Calculated properties

indium gallium zinc oxide in R3m, #160, Zr_Ga by DD-RSH-CAM -> distance from the Zr atom to its nearest neighbour, O (charge +1) 1.98 Å, displacement of the Zr atom from the lattice site (charge +1) 0.01 Å
hydroxyl-covered monoclinic HfO2(001) with a bridging OH density of 7.6 × 10¹⁴ cm⁻², Hf atom (in C6H18HfN3; bonded to 3 N, and to 3 O of the surface) of the adsorbed product of the step O-H* + Hf(NMe2)4 → O-Hf(NMe2)3* + HNMe2, coverage 0.95 per nm² by HSE06 ΔSCF on r²SCAN+rVV10 geometries (remark: not checked against measurements; the product may have lower forms; less sure for a transition metal in a compound) -> core-level Hf 4f7/2 binding-energy shift (relative to Hf bonded to 4 N in gaseous Hf(NMe2)4) 0.38 eV